Within DFT-LDA, GeSiC2 [P-4m2] (-2.25% biaxial strain in the (001) plane, other dimensions held) is found to have a CBM effective mass of 0.30 m_0.
Within DFT-LDA, TaAs [I41md] is found to have a volume of 16.8 Å³ per atom.
A sheet of SnBiSbTe4 was studied in HSE06@PBE, where its VBM depth below vacuum equals 5.19 eV.
An atomically thin sheet of molybdenum disulphide was studied in GGA-PBE, where its VBM depth below vacuum equals 5.94 eV.
cobalt phosphorus trisulfide [C2/m, #12] was studied in DFT-LDA, where its enthalpy of formation equals -0.43 eV/atom.
Within rVV10, Ge2Al2Se5 [P-3m1] is found to have a volume of 22.9 Å³ per atom.
PbTiS2Se2 [P3m1, #156] was studied in rev-vdW-DF2, where its N(E) within ~0.2 eV of EF equals 0.316 states/eV per atom.
wurtzite magnesium telluride was studied in PET-MAD-S 1.6 (machine-learned potential) (remark: without LO-TO splitting), where its top zone-centre optical mode equals 279 cm^-1.
Within BLYP, Zr2SrBaO6 [P4/mmm, #123] is found to have a computed electronic band gap of 3.24 eV.
Within GGA-PBEsol, Nb5ZrCN5 [P3m1, #156] (+3% uniaxial strain along [11-20], other dimensions held) is found to have a N(E) within ~0.4 eV of EF of 0.303 states/eV per atom, a strain energy of 15.96 meV/atom and a σ_uniaxial (tensile > 0) of 15.94 GPa.
Ge3Si [P3m1, #156] (-1.5% uniaxial strain along [0001], other dimensions held) was studied in GFN1-xTB (tight binding) (remark: without LO-TO splitting), where its top zone-centre optical mode equals 331 cm^-1.
CsPbClBr2 [P4/mmm] was studied in DFT-LDA, where its lowest Γ-point phonon frequency excluding acoustic modes (imaginary reported as negative) equals -38.59 cm^-1.